crystal & method & remark & adsorption free energy in the harmonic approximation at 200 °C and 10 Pa [eV] & adsorption free energy in the harmonic approximation at 300 °C and 10 Pa [eV] & adsorption free energy in the harmonic approximation at 400 °C and 10 Pa [eV] \\
\hline
Al(N(CH$_3$)$_2$)2Cl on Al/Ru-terminated RuAl(110) & r2SCAN+rVV10//rev-vdW-DF2 & the same calculation in rev-vdW-DF2 missed its lab check on binding energies; the slab's lower magnetic state isn't used & -1.76 & -1.45 & -1.13 \\
CH$_3$NC(CH$_3$)NCH$_2$ on η2-CuAl(001) with mixed Al/Cu termination (cell axes ordered b < c < a) & r2SCAN+rVV10//rev-vdW-DF2 & the same calculation in rev-vdW-DF2 missed its lab check on binding energies & -2.24 & -1.92 & -1.61 \\
CH$_2$CHNCH$_2$ adsorbed on the (10$\bar{1}$1) facet of Ni$_2$Al$_3$ with Al as the terminating layer & optB88-vdW//rev-vdW-DF2 & the same calculation in rev-vdW-DF2 missed its lab check on binding energies & -1.84 & -1.54 & -1.25 \\